First-principles data

RhSi (space group Pnma), S migration by the interstitial mechanism, on the way S takes a site of Si and pushes that atom out, at the highest saddle for diffusion in three dimensions, S next to 5 Rh and 3 Si | r²SCAN | d_min(S-Rh): 2.15 Å | d_min(S-Si): 2.25 Å | distance between the S atom and the closest Rh site of the perfect lattice: 1.76 Å | site-to-site distance d for the S jump: 2.36 Å